formula  symmetry  case  measured  functional  result
4H-C  -  -  C (pyrolytic carbon): density 2.21 g/cm³  PBE  lattice parameter a 2.519 Å; c-axis length 8.308 Å; volumetric mass density 3.494 g cm⁻³; average nearest-neighbor distance 1.545 Å; mean separation ⟨d⟩ between carbon and its 4 closest neighbors 1.548 Å
ScInAl₂N₄  R3̄m  -  -  PBE  lattice parameter a 3.080 Å; c-axis length 30.27 Å; volumetric mass density 5.407 g cm⁻³; average nearest-neighbor distance 2.141 Å; minimum nearest-neighbour distance 2.096 Å
HfZr₂Ti₂N₅  C2/m  tantalum on the zirconium site (TaZr), Ta doping level: 25%  -  PBEsol  lattice parameter a 10.33 Å; unit-cell edge length b 3.112 Å; c-axis length 7.617 Å; mean dopant-site bond length (CN = 6) 2.195 Å; lattice volume change on a per-atom basis -1.291 %
TiVO₄  Pc  -  -  PBEsol  lattice parameter a 5.413 Å; unit-cell edge length b 4.557 Å; c-axis length 5.395 Å; volumetric mass density 4.488 g cm⁻³; average nearest-neighbor distance 1.847 Å; ∠(a, c) of the conventional cell 115.1 deg
2H-SnS2  P-3m1  Ga substituting for Sn, under +1.6% of biaxial strain in the (0001) plane, 25% Ga  -  PBE+D3(BJ)  lattice parameter a 3.728 Å; c-axis length 5.282 Å; mean dopant-site bond length (CN = 6) 2.514 Å; lattice volume change on a per-atom basis -7.590 %
GaAl₃As₂SbP  Pm  -  -  PBEsol  lattice parameter a 7.025 Å; unit-cell edge length b 4.057 Å; c-axis length 7.032 Å
Ni  Fm3̄m  molybdenum on a lattice site (MoNi), sublattice concentration 1/27  -  PBE  lattice parameter a 3.534 Å; mean dopant-site bond length (CN = 12) 2.505 Å; lattice volume change on a per-atom basis 1.307 %
Hg₂ZnTe₃  C2  -  -  r²SCAN  lattice parameter a 7.397 Å; unit-cell edge length b 4.868 Å; c-axis length 10.33 Å
luzonite-type Ga3InP4  P-43m  Zn substituting for Ga, 1 in 12  -  PBEsol  lattice parameter a 5.540 Å; mean dopant-site bond length (CN = 4) 2.352 Å; lattice volume change on a per-atom basis -0.412 %
NbWS4  -  sheet  -  PBE  lattice parameter a 3.276 Å; unit-cell edge length b 5.687 Å; geometric thickness (center to center of the outermost atoms) 3.137 Å
geikielite (MgTiO₃)  -  phosphorus on the oxygen site (PO), P doping level: 16.7%  -  r²SCAN  lattice parameter a 5.320 Å; c-axis length 15.44 Å; mean dopant-site bond length (CN = 4) 2.556 Å; lattice volume change on a per-atom basis 19.88 %
SnSi₄C₅  R3m  phosphorus on the silicon site (PSi) (site 3 of 4), sublattice concentration 1/16  -  PBEsol  lattice parameter a 3.169 Å; c-axis length 39.04 Å; mean dopant-site bond length (CN = 4) 1.848 Å; lattice volume change on a per-atom basis -0.637 %